DFT results

VBrCl [No. 156]
functional: LDA
remark: not the ground state
formation energy: -1.38 eV/atom

Ir$_2$VNb [No. 123]
functional: optB88-vdW
formation energy: -0.53 eV/atom

TcBaN$_3$ [No. 63]
functional: PBEsol
formation energy: -0.51 eV/atom

Ni$_2$La$_2$O$_3$N [No. 69]
functional: HSE06
formation energy: -1.98 eV/atom

ZnMgLi$_2$H$_6$ [No. 146]
functional: LDA
remark: doubtful: it includes the strain energy of another functional's geometry
formation energy: -0.28 eV/atom

GaPd$_5$Y [No. 123]
functional: r2SCAN
formation energy: -0.74 eV/atom

InZnLaSc [No. 216]
functional: r2SCAN+SOC
formation energy: -0.43 eV/atom

BiCdCs [No. 129]
functional: r2SCAN
formation energy: -0.45 eV/atom